Computed values

diindium trisulfide (In2S3) (space group No. 12), +3% (001) biaxial strain | r²SCAN | E_strain 13.51 meV/atom | mean in-plane stress (negative in compression) 2.892 GPa
stannite-type Cu2CdSnTe4, uniaxial [100] strain of +2.25%, laterally clamped | r²SCAN+rVV10 | E_strain 3.129 meV/atom | applied uniaxial stress (σ > 0 for tension) 1.481 GPa
ordered Si0.5Sn0.5 (space group No. 187), +1% (0001) biaxial strain | PET-OMAD-S (machine-learned potential) | E_strain 2.085 meV/atom | mean in-plane stress (negative in compression) 1.217 GPa
sodium yttrium oxide (NaYO2) (space group No. 194), uniaxial strain ∥ [11-20]: -1% | PET-OMat-S (machine-learned potential) | E_strain 0.875 meV/atom | applied uniaxial stress (σ > 0 for tension) -1.945 GPa